Computed values

Cs2Pb2BrCl5 (I4/mmm); SevenNet-0 (machine-learned potential); formation enthalpy: -1.57 eV/atom
Ba2Bi2O5 (P21/c), -2.4% biaxial strain in the (001) plane; BLYP; calculated minimum direct band gap: 2.198 eV
ordered In0.75Al0.25As (R3m), -1.6% biaxial strain in the (0001) plane; DFT-PBEsol; strain component in the direction normal to (0001): 0.957 %
InAlAsSb (R3m); DFT (LDA); formation enthalpy: -0.23 eV/atom